Calculated properties

| compound | symmetry | method | remark | maximum zone-center phonon frequency (no LO-TO splitting) [1/cm] |
|---|---|---|---|---|
| ordered Hg₀.₂₅Cd₀.₇₅S₀.₂₅Te₀.₇₅ | P3m1 | r2SCAN meta-GGA | without LO-TO splitting | 264 |